At the hybrid DFT (HSE06) level, a (110)-oriented surface of Ti2WRh (space group P4/mmm) (6.6 Å thick) shows a calculated Eg of 0.00 eV.
At the DFT (r2SCAN) level, a tantalum dopant on a scandium site (Ta_Sc) in ScPtGa (space group Pnma) (1/8 substitution) shows a density of states N(E) averaged over approximately EF ± 0.4 eV of 0.463 states/eV per atom.
At the DFT (LDA) level, a nitrogen dopant on a sulfur site (N_S) (4-fold site) in Sc2MnS4 (space group C2/m) (1/16 substitution) shows a total spin moment ms of the cell of 0.955 μB and a largest on-site spin moment of 4.531 μB.
According to DFT (r2SCAN), a neutral vacancy on the tellurium sublattice (V_Te) (4-fold site) in CsLaCdTe3 (space group Cmcm) (cell size N_atoms = 36) has a calculated max. energy gap near EF of 1.664 eV and a calculated HOMO-LUMO energy gap ΔEHL of 1.664 eV.
At the AM05 level, a neutral vacancy on the cobalt sublattice (V_Co) in MnFe4Co3 (space group R-3m) (relative to the pure elements, supercell of 32 atoms) (remark: doubtful: it includes the strain energy of another functional's geometry) shows an E_f of 2.53 eV.
According to hybrid DFT (HSE06), a (100)-oriented surface of CuIrS2 (space group P2/m) (11.8 Å thick) has an avg. NN distance rNN of 2.317 Å, a z_max − z_min of the slab's atomic positions of 10.97 Å and a closest atom–atom distance of 2.195 Å.
At the SevenNet-0 (machine-learned potential) level, a (001)-oriented surface of HfFeGe (space group I4/mmm) (13.1 Å thick) shows an E_surf of 1.40 J/m^2.
According to TM, V5RhSi2 (space group P-4m2) has a density of states N(E) averaged over approximately EF ± 0.4 eV of 0.672 states/eV per atom.
At the optB88-vdW level, a silver dopant on a zirconium site (Ag_Zr) in ZrTiSe4 (space group P2/m) (1/4 substitution) shows a density of states N(E) averaged over approximately EF ± 0.4 eV of 0.346 states/eV per atom.
At the DFT (r2SCAN) level, a (001)-oriented surface of α-caesium perrhenate (7.3 Å thick) shows an EA of 2.93 eV.
At the hybrid DFT (HSE06) level, Pd substituting for Cu in Zr4CuAs (space group P4/mcc) (1 in 4) (remark: doubtful: it includes the strain energy of another functional's geometry) shows a ΔE_sub of -1.35 eV.
At the rVV10 level, a sheet of HfSbS4 (space group C2/m) (1 layer) shows a cleaving energy of 0.35 J/m^2.
According to r2SCAN+D3(BJ)-ATM, a sulfur dopant on a chlorine site (S_Cl) in Cs2TaClBr5 (space group I4mm) (1/4 substitution) has a density of states N(E) averaged over approximately EF ± 0.4 eV of 0.671 states/eV per atom.
At the hybrid DFT (HSE06) level, a (101)-oriented surface of V5MoMn4 (space group P4/mmm) (11.3 Å thick) shows a calculated Eg of 0.00 eV.
At the mBJ level, a phosphorus dopant on a sulfur site (P_S) (6-fold site) in Mg6ZrS8 (space group I4/mmm) (1/16 substitution) (remark: doubtful) shows a total spin moment ms of the cell of 0.334 μB and a largest on-site spin moment of 0.136 μB.
According to hybrid DFT (HSE06), neutral germanium on the selenium site (Ge_Se) in Tl2CdGeSe4 (space group I-42m) (cell size N_atoms = 32) has a calculated HOMO-LUMO energy gap ΔEHL of 0.424 eV.
At the DFT-PBEsol level, a (110)-oriented surface of ScPdNiGa (space group F-43m) (10.9 Å thick) shows an E_vac − EF of 3.98 eV.
According to r2SCAN+SOC, neutral gallium on the iridium site (Ga_Ir) in ZrIrGa2 (space group Cmcm) (relative to the pure elements, supercell of 32 atoms) (remark: doubtful) has an E_f of 1.03 eV.
According to hybrid DFT (HSE06), LaY3S6 (space group P2_1/m) has an atomic volume of 23.8 Å3/atom.
At the DFT-PBEsol level, a 2D sheet of Mg2MnI6 shows an ionization potential (IP) of 5.69 eV.
According to HSE12s, a nitrogen dopant on an oxygen site (N_O) (3-fold site) in Mn5O8 (space group R-3m) (1/16 substitution) has a total spin moment ms of the cell of 37 μB and a largest on-site spin moment of 4.301 μB.
At the DFT-PBEsol level, Ti2Cu3NiAl2 (space group Pn-3m) shows an atomic volume of 13.0 Å3/atom.
At the rVV10 level, a sheet of Hf2TiSe2Te4 (space group C2/m) (2 layers) shows an E_vac − EF of 5.05 eV.
According to v2-sregTM, YIrSi (space group Pnma) has a density of states N(E) averaged over approximately EF ± 0.4 eV of 0.420 states/eV per atom.
At the rev-vdW-DF2 level, Ti substituting for Si in TaSi2 (space group P3212) (1 in 18) shows a density of states N(E) averaged over approximately EF ± 0.4 eV of 0.333 states/eV per atom.
At the B1WC level, a carbon dopant on a nitrogen site (C_N) (4-fold site) in β-sodium azide (1/39 substitution) shows a calculated max. energy gap near EF of 2.838 eV, a calculated HOMO-LUMO energy gap ΔEHL of 1.836 eV, a total spin moment ms of the cell of 1 μB and a largest on-site spin moment of 0.412 μB.
According to MACE-MPA-0 (machine-learned potential), MnAlSi (space group P4/nmm) (remark: without LO-TO splitting) has a highest optical phonon frequency at Γ of 334 1/cm.
According to DFT (r2SCAN), neutral tellurium on the gallium site (Te_Ga) (site 5 of 5) in a sheet of InGa5Te3Se3 (relative to the pure elements, supercell of 36 atoms) (remark: doubtful) has an E_f of 2.47 eV.
According to HSEsol, a slab cut parallel to the (100) plane of Hf2Co2In (roughly 7 angstroms thick, using the ordered phase's crystallographic axes, outermost cobalt atoms replaced by iridium) has an E_vac − EF of 3.87 eV.
At the hybrid DFT (HSE06) level, a strontium dopant on a barium site (Sr_Ba) in barite (barium sulphate) (1/8 substitution) shows a calculated max. energy gap near EF of 8.040 eV and a calculated HOMO-LUMO energy gap ΔEHL of 8.040 eV.
At the DFT-PBEsol level, a slab cut parallel to the (110) plane of Ti2TaBi (~12 Å thick, outermost Bi replaced by Sb) shows a density of states N(E) averaged over approximately EF ± 0.2 eV of 0.868 states/eV per atom.
According to DFT (LDA), MgZrRh (space group Pnma) has a density of states N(E) averaged over approximately EF ± 0.4 eV of 0.625 states/eV per atom.